Calculated properties

Compound & Space group & System & Method & Remark & Result \\
\hline
HfO2 & - & recoiling O atom, monoclinic baddeleyite structure, axes a < b < c, β = 99°, bonded to 3 Hf, 192-atom cell at 0 K, kicked along [-0.48 0.21 1], 46° from pointing at a bonded neighbour, on a line that passes 1.1 Å from the O atom 2.5 Å ahead & r2SCAN molecular dynamics & not checked against measurements & energy stored in the relaxed damage (after a recoil of 88.7 eV) 5.07 eV \\
InP & F-43m & lattice P atom given an initial recoil energy, T = 0 K, 144 atoms, CN = 4 (In), initial velocity along [-0.2 -1 -0.57], 29° off the PKA→bonded neighbor vector, impact parameter b = 1.2 Å to In 2.2 Å ahead & r2SCAN molecular dynamics & not checked against measurements & energy stored in the relaxed damage (after a recoil of 14.3 eV) 5.24 eV \\
MoS2 & - & recoiling Mo atom, 2H polytype, bonded to 6 S, 150-atom cell at 0 K, at r2SCAN+rVV10's lattice, kicked about 3° off the line of one of its bonds, away from that neighbour, 42° from pointing at a bonded neighbour, 47° from the c axis, on a line that passes 1.3 Å from the S atom 3.8 Å ahead & r2SCAN molecular dynamics & not checked against measurements & energy stored in the relaxed damage (after a recoil of 27.1 eV) 8.77 eV; energy stored in the relaxed damage (after a recoil of 29.7 eV) 7.31 eV \\
Sb2Te3 & - & recoiling Te atom, tetradymite structure, bonded to 3 Sb, 140-atom cell at 0 K, at r2SCAN+rVV10's lattice, kicked along [0.68 -1 0.32 0.05], 28° from pointing at a bonded neighbour, on a line that passes 1.2 Å from the Te atom 4.1 Å ahead, one trajectory after a recoil of 18.8 eV & PBEsol on r2SCAN geometries & not checked against measurements & energy stored in the relaxed damage 2.89 eV \\
AlSb & F-43m & lattice Sb atom given an initial recoil energy, E_recoil = 24.8 eV, single run, T = 0 K, N = 144 atoms, CN = 4 (Al), PKA direction [-0.08 -1 -0.75], 33° off the PKA→Al bond vector, impact parameter b = 0.7 Å to Sb 4.3 Å ahead & RPBE on r2SCAN geometries & not checked against measurements & energy stored in the relaxed damage 3.17 eV \\